One He atom in amorphous GeSe (at one cell's bottleneck, in a ring of 11 Ge and 8 Se atoms, centred 2.29 Å from the nearest atom of the undisturbed glass, closest contact He to Ge 2.53 Å, at the transition state) was studied in r2SCAN+rVV10 (remark: a learned potential made the glass), where its harmonic wavenumber of the guest with the glass held still (highest mode) equals 540 cm-1 and its harmonic wavenumber of the guest with the glass held still (2nd highest mode) equals 300 cm-1.
Within r2SCAN, an In atom (bonded to 7 O at 2.08 to 2.38 Å) in amorphous indium-gallium oxide (1:1 In:Ga) (pristine, quenched model 8) (remark: such values missed their lab check, which had only other elements; a learned potential made the glass) is found to have a quadrupole coupling C_Q of ¹¹⁵In of -158 MHz and a field-gradient asymmetry η of 0.66.
Within BEEF-vdW on rescaled rev-vdW-DF2 geometries, Nb in place of one Mo atom 1.2 Å below the Si-terminated hexagonal MoSi2(10-11) surface (remark: the same calculation in rev-vdW-DF2 missed its lab check on pure metals) is found to have a substitution energy (Nb taken from solid Nb, Mo returned to solid Mo) of -0.10 eV and a segregation energy (from the like site 4.6 Å deep, negative if this site is favored) of 0.04 eV.
Within r2SCAN, Pt migration by the interstitial mechanism in RuSi (Pm-3m) is found to have a magnetic moment of Pt (in the lowest state) of 0 μB, a relaxation volume (in the lowest state) of 29.6 Å³, a shortest Pt-Si distance (in the lowest state) of 2.57 Å and a shortest Pt-Ru distance (in the lowest state) of 2.64 Å.
Within rev-vdW-DF2, SiH$_{3}$CH$_{3}$ on Si-terminated CoSi$_{2}$(111) with 3.6 preadsorbed CO per nm² (cell cross-section 1.12 nm^2) is found to have a net Bader charge on the adsorbate of 0.00 e, a work function change on adsorption of -0.19 eV and a highest harmonic wavenumber of the adsorbate of 3030 cm-1.
perovskite-type SrZrO$_{3}$ in which 1 Sr are replaced by Bi and 1 Sr by K, per 8 formula units (lowest-energy config. found, stress = 0, SG P1, pseudocubic a ≤ b ≤ c) was studied in PBEsol (remark: not checked against measurements; functionals give different space groups; includes local shifts around the defects), where its mean polar displacement of Zr along a equals 0.019 Å, its mean polar displacement of Zr along b equals 0.018 Å and its mean polar displacement of Zr along c equals 0.022 Å.
Within r2SCAN ΔSCF on r2SCAN+rVV10 geometries, a Si atom (in Cl3Si; bonded to 3 Cl, and to O of the surface) of reacted SiCl4 (split into Cl3Si (on Cu and O) and Cl (on Cu)) on bare, unpassivated (111) Cu$_{2}$O (surface concentration Γ = 0.81 nm⁻²) (remark: its lab check passed, but had no case like this; another termination may be more stable; the surface is metastable, as it has a lower form; includes a rearrangement of the slab; other products may be lower; less sure, as electrons probably drifted into a level that the hole pulls down) is found to have a core-level Si 2p3/2 binding energy (from the vacuum level of the adsorbate-free surface, calibrated to one measured line) of 108.64 eV.
perovskite KNbO3 ((110) film at 0% biaxial strain, space group R3m, pseudocubic axes a ≤ b) was studied in PBEsol (remark: not checked against measurements; the cell is polar, so this may be a frozen ferroelectric's response; one mode may be slightly unstable), where its ionic polarization from formal charges equals 24.9 μC/cm².
Within HSE06 ΔSCF on r2SCAN+rVV10 geometries, a surface Sn atom (bonded to 5 O, and to O of the adsorbate; 1.4 Å below the adsorbate-free surface's top heavy atom; one of 2 alike) beside reacted acetylacetone (enol) (split into C5H7O2 (on Sn) and H (on O)) on pristine (110) facet of rutile-type SnO$_{2}$ (surface concentration Γ = 0.78 nm⁻²) (remark: its lab check passed, but had no case like this; other products may be lower) is found to have a core-level Sn 3d5/2 binding-energy shift (relative to the substrate's own line) of 0.20 eV.
Within HSE06 on r2SCAN geometries, Ta_i in amorphous SiO$_{2}$ (charge state +2, E$_{F}$ at midgap, averaged over the lowest-energy site of each cell) (remark: not checked against measurements; a learned potential made the glass) is found to have a solution energy (against a free Ta atom) of -3.62 eV.
Within r2SCAN molecular dynamics, the oxygen recoil atom in IGZO (layered, Ga/Zn-ordered, axes b < a < c, PKA bonded to 1 Ga and 3 In, 182-atom supercell, 0 K, recoil ~3° off [100], 62° from the closest bond direction, impact parameter 0.9 Å to the In atom 3.9 Å ahead, single trajectory, recoil energy 14.3 eV) (remark: may be off, as a trajectory didn't conserve energy well) is found to have a distance of the struck atom from its site (at 2.57 fs) of 0.34 Å, a distance of the struck atom from its site (at 4.28 fs) of 0.56 Å, a distance of the struck atom from its site (at 6.02 fs) of 0.77 Å, a distance of the struck atom from its site (at 8.69 fs) of 1.09 Å, a distance of the struck atom from its site (at 12.46 fs) of 1.50 Å and a distance of the struck atom from its site (at 18.9 fs) of 2.09 Å.
Within PBEsol (partly with r2SCAN force constants) + T-matrix and Boltzmann transport, a $\mathrm{Ba_{Ga}}$ center in monoclinic gallium(III) oxide (tetrahedrally coordinated Ga site, charge state -1, free-carrier scattering neglected, defect concentration 1 × 10²⁰ cm⁻³, directionally averaged) (remark: the same calculation in r2SCAN missed its lab check on dopants that give free carriers; the defect's scattering is probably a little low) is found to have a lattice thermal conductivity at 300 K (with only the defect's force-constant change) of 10.7 W/(m K).